Calculated properties

crystal  system  method  remark  work function of the bare surface [eV]
clean Cu(111) single-crystal surface  ordered monolayer of the phosphonic acid C4H11O3P (R-PO(OH)2 → RPO3* + H2, R = butyl), 5.21 molecules/nm², 2 per cell  BEEF-vdW on rev-vdW-DF2 geometries  not checked against measurements  4.99
clean Mo(110) single-crystal surface  ordered monolayer of the thiol C12H23F3S (R-SH → RS* + ½ H2, R = 12,12,12-trifluorododecyl), 3.58 molecules/nm², 1 per cell  optB88-vdW on rev-vdW-DF2 geometries  not checked against measurements; noisy by about 0.05 eV  4.85